## Rh3Sn [Pm-3m], (111) surface, 6.8 Å film
SCAN+rVV10 results
surface energy: 1.62 J/m²

## Ru2CoNi2Al5 [P4/mmm], (110) surface, 8.3-Å-thick slab
r²SCAN results
density of states within about 0.2 eV of the Fermi level: 0.480 states/eV per atom
spin polarisation near the Fermi level: -2.17 %
largest spin moment on one atom: 1.119 μB

## cinnabar cadmium(II) telluride, nickel replacing cadmium, doped with 8.33% nickel
HISS results
calculated widest gap near the Fermi level: 1.234 eV
calculated gap between filled and empty levels: 1.234 eV
experiment: undoped CdTe (F-43m): band gap = 1.47 eV (300 K)

## RbAgSe3 [C2/c], antimony replacing selenium (4-fold site), 1 of 18 replaced
PBEsol+D3(BJ) results
net spin moment of the cell: 1 μB
largest spin moment on one atom: 0.549 μB

## CuCd2InS4 [I-42m], (100) surface, 14.1-Å-thick slab
vdW-DF2 results
electron affinity: 4.63 eV

## BaAgO2 [P4/mmm], gold replacing silver (site 1 of 2), doped with 25% gold
HSE results
calculated widest gap near the Fermi level: 0.576 eV
calculated gap between filled and empty levels: 0.576 eV

## SrAu2AgZn2 [P-3m1], (10-10) surface, 3.9-Å-thick slab
LDA results
remark: doubtful
density of states within about 0.2 eV of the Fermi level: 0.256 states/eV per atom

## SrSe2 [C2/c]
r²SCAN results
lattice constant a: 9.611 Å
lattice constant b: 4.756 Å
lattice constant c: 8.849 Å

## Cs6TeSO8F2 [F-43m]
G0W0+BSE results
binding energy of the lowest direct exciton: 1.828 eV
refractive index at 589 nm with excitons: 1.534

## Cs2SbOF5 [I4mm]
r²SCAN+D3(BJ) results
calculated smallest direct gap: 3.994 eV

## In2TaNbN4 [P-6m2]
GGA-PBEsol results
density of states within about 0.4 eV of the Fermi level: 0.109 states/eV per atom

## V8AlGe2 [C2/m]
CHGNet 0.3.0 (machine-learned potential) results
volume: 13.8 Å³ per atom

## In2Ga3P4Sb [P1]
r²SCAN+rVV10 results
calculated gap between filled and empty levels: 0.000 eV

## TiTaW2 [F-43m], (110) surface, 11.2-Å-thick slab
HSE results
density of states within about 0.2 eV of the Fermi level: 0.934 states/eV per atom

## Au2In2SnBi [R3m], neutral bismuth-on-indium antisite (4-fold site), supercell size: 24 atoms
r²SCAN results
mean outward shift of the defect site's first shell of neighbours: 0.123 Å
largest shift of a host atom: 0.181 Å

## WPt14Pd [P4/mmm]
r²SCAN-L results
density of states within about 0.4 eV of the Fermi level: 1.210 states/eV per atom

## La2Ir4GeAs3 [P-4m2], neutral Ge-on-As antisite (5-fold site), 30-atom cell, from the pure elements
r²SCAN results
formation energy: -0.08 eV

## Th2Pd2In [P4/mbm], neutral Th-on-In antisite, 30-atom cell, from the pure elements
r²SCAN+SOC results
remark: doubtful: it includes the strain energy of another functional's geometry
formation energy: 1.78 eV

## CrCuAl [P4/nmm], Cd substituting for Al, 1 in 8
r²SCAN results
substitution energy: 1.64 eV

## Cd2HgTe3 [Pmn21]
optB88-vdW results
remark: doubtful: it includes the strain energy of another functional's geometry
formation energy: -0.30 eV per atom

## Ti3AlO [Cmcm], (110) surface, 5.8-Å-thick slab
r²SCAN results
surface energy: 2.15 J/m²

## Y3PtAuAgIn3 [P3], neutral yttrium interstitial, 27-atom cell, chemical potentials of the pure elements
r²SCAN results
formation energy: 3.91 eV

## Cd2Zn2SeTe3 [P-4m2], Sb substituting for Te (next to 2 Cd and 2 Zn), 1 in 12
rev-vdW-DF2 results
remark: doubtful: it includes the strain energy of another functional's geometry
substitution energy: 1.35 eV

## Zr2Al3 [P4/m], (110) surface, 14.0-Å-thick slab
HSE12s results
remark: doubtful: it includes the strain energy of another functional's geometry
surface energy: 2.28 J/m²